Calculated properties

a mean-field microkinetic model on r²SCAN+rVV10//rev-vdW-DF2 (worse than guessing on published processes) run on thermal ALD of ZrAl3 on Al-terminated D023-ZrAl3(110) from Zr(N(CH3)2)3Cp, then Al(C2H5)3, doses: 10 Pa for 2 s then 100 Pa for 10 s, with 5 s purges (remark: this model missed its lab check; the model has no sink for the precursor's carbon, so any that stays limits growth; no growth of ZrAl3, with solid C favoured; that may be false, as this functional puts deposition too far uphill) finished: net Al growth per cycle (200 °C) = 0.00 atoms/nm², net Zr growth per cycle (200 °C) = 0.00 atoms/nm²
DFT-r2SCAN run on normal spinel MgAl2O4, vanadium at the Al position finished: distance from the V atom to its nearest neighbour, O (charge 0) = 2.00 Å, displacement of the V atom from the lattice site (charge 0) = 0.00 Å, distance from the V atom to its nearest neighbour, O (charge -1) = 2.11 Å, displacement of the V atom from the lattice site (charge -1) = 0.00 Å
DFT-r2SCAN run on a-In–Ga–Zn–O with cation ratio In:Ga:Zn = 3:2:1, O atom (bonded to 3 Ga and 1 Zn at 1.89 to 2.35 Å), pristine, quenched model 4 (remark: such values missed their lab check; a learned potential made the glass) finished: quadrupole coupling C_Q of ¹⁷O = 4.29 MHz, field-gradient asymmetry η = 0.26
DFT-r2SCAN run on wurtzite AlN [P63mc], O on N's site, net spin 0 μB at charge +1 and 1 μB at charge 0 (remark: one charge is never the lowest (negative U); this method missed its lab check) finished: transition level above valence band (+1/0) = 4.70 eV, transition level below conduction band (+1/0) = 0.21 eV
optB88-vdW//rev-vdW-DF2 run on loss of N(CH3)2 from cyclopentadienyl Al(N(CH3)2)2(Cp)* to give Al(N(CH3)2)(Cp)* and N(CH3)2* on the Al termination of NiAl(100) (remark: the same calculation in rev-vdW-DF2 missed its lab check) finished: energy of the transition state relative to the gas-phase reactant = -3.54 eV
r²SCAN+rVV10 + harmonic transition-state theory on rescaled rev-vdW-DF2 geometries and vibrations run on B diffusion from a deeper to a shallower site at Al/Ru-terminated RuAl(110), 1.3 B/nm², subsurface (≤ 2.15 Å deep) → surface, most stable site of each (remark: not checked against measurements; the slab may have a lower magnetic state) finished: log10 of the rate constant in s⁻¹ (200 °C) = 10.0, log10 of the rate constant in s⁻¹ (300 °C) = 10.5, log10 of the rate constant in s⁻¹ (400 °C) = 10.9
DFT-HSE06 run on quartz (SiO2) [P3_221], Ga–As defect pair (Ga_Si–As_Si), charge +1, spin 1/2, about C1 symmetry, nucleus: O with 1 Si at 1.70 Å and 1 Ga at 1.94 Å, with the most spin (remark: HSE06, which gave the structure, may spread the hole too far) finished: principal ¹⁷O hyperfine value (smallest in size) = 77.3 MHz, principal ¹⁷O hyperfine value (middle in size) = 78.9 MHz, principal ¹⁷O hyperfine value (largest in size) = -305 MHz, core-polarization part of the isotropic ¹⁷O hyperfine coupling = 107 MHz
ωB97X-D3(BJ) run on GaH2(C2H5) + H2 → GaH3 + C2H6 (gas-phase protonolysis) finished: reaction entropy at 298 K and 1 bar = 2.7 J/(mol K), zero-point contribution to the reaction enthalpy = 15.7 kJ/mol
DFT-r2SCAN run on amorphous GaZnO_x (Ga/Zn = 1/2), O atom (bonded to 1 Ga and 2 Zn; 3.36 Å from the defect) at interstitial H (charge -1; as H on metal; nearest metals Zn at 1.7 Å, Ga at 1.7 Å, Zn at 2.7 Å, Zn at 3.0 Å and Zn at 3.1 Å) (remark: not checked against measurements; a learned potential made the glass; usually not the lowest form at this charge; without the cell's charged background, about 0.2 eV higher per unit of positive charge; with the core hole its sign may differ) finished: initial-state O 1s binding-energy shift (relative to its element's mean in the defect-free film) = -0.42 eV, initial-state O 1s binding-energy shift (relative to the same atom without the defect) = 0.07 eV
RPBE run on Ni [Fm-3m], Ta on Ni's site at the 1/2⟨110⟩ edge dislocation, Burgers vector 1/2⟨110⟩, line along ⟨112⟩, glide plane (111), one defect per 8.7 Å of line (remark: the same calculation in r2SCAN missed its lab check) finished: binding energy to the dislocation (positive if they attract) = 0.43 eV
DFT-r2SCAN run on hexagonal Ru [P6_3/mmc], cleavage fracture on a (0001) plane decorated with Cu_Ru substitutional defects, 7.9 Cu atoms/nm² (1 per 2 primitive surface cells), charge-neutral supercell, cleaved between atomic layers 2.13 Å apart (remark: r2SCAN probably overstates the clean faces' magnetism) finished: rigid separation energy (at a rigid opening of 2.2 Å) = 4.389 J/m², rigid separation energy (rigidly separated, far apart) = 4.803 J/m²
HSE06 on r²SCAN geometries run on amorphous InGaO_x (In/Ga = 3/1), O atom (bonded to 4 In; 3.38 Å from the defect) at an O vacancy holding one H (charge -1; as H on metal; the missing O was bonded to 4 In; nearest metals In at 2.0 Å, In at 2.3 Å, In at 2.3 Å, In at 2.3 Å and In at 3.6 Å) (remark: such values missed their lab check; a learned potential made the glass; it may ionize in a larger cell; metals trap two of the electrons, and in HSE06 such forms are almost never as stable as charge +1) finished: quadrupole coupling C_Q of ¹⁷O = -1.60 MHz
DD-r²SCAN run on 4H-SiC, Be–Al defect pair (Be_Si–Al_Si), most stable geometry for each charge state (remark: the pair may not be bound; not checked against measurements) finished: lowest principal value of the elastic dipole (positive if it expands the crystal) (charge -2, Fermi level at the valence band top) = 2.1 eV, middle principal value of the elastic dipole (positive if it expands the crystal) (charge -2, Fermi level at the valence band top) = 4.4 eV, highest principal value of the elastic dipole (positive if it expands the crystal) (charge -2, Fermi level at the valence band top) = 10.7 eV
DFT-r2SCAN run on amorphous InGaO_x (In/Ga = 2/1), In atom (bonded to 5 O; 3.43 Å from the defect) at two interstitial H from a split H2 (charge 0; as one H on metal and a hydroxyl; the metals nearest to either H are In at 1.8 Å, Ga at 2.6 Å, In at 2.7 Å, In at 2.7 Å and In at 2.8 Å) (remark: not checked against measurements; a learned potential made the glass; with the core hole its sign may differ) finished: initial-state In 1s binding-energy shift (relative to its element's mean in the defect-free film) = 0.07 eV, initial-state In 1s binding-energy shift (relative to the same atom without the defect) = 0.03 eV
r²SCAN-D4/SMD//B3LYP-D4 run on aqueous cleavage of the Si-C bond of SiF3-C≡CH (a cluster model of a low-k film, as made or after a plasma) by water, in neat water with 3 additional explicit waters, associative route (remark: this method missed its lab check) finished: Gibbs energy barrier at 25 °C (largest rise from the reactants or any minimum reached first) = 62.7 kJ/mol, log10 of the Eyring rate per bond in s⁻¹ (25 °C, in pure water) = 1.8
LDA on r²SCAN+rVV10 geometries run on free-standing Hf0.5Zr0.5O2 slab (parent phase: tetragonal P42/nmc, orientation: (101), cation layers: 5), Miller indices referred to a 3.6 × 3.6 × 5.2 Å cell, alternating Hf and Zr planes, 1 HCl adsorbed per 45 Å² cell on each surface (remark: not checked against measurements; the bare film is only metastable) finished: energy change from the bare film (per HCl taken up, negative if favorable) = -2.214 eV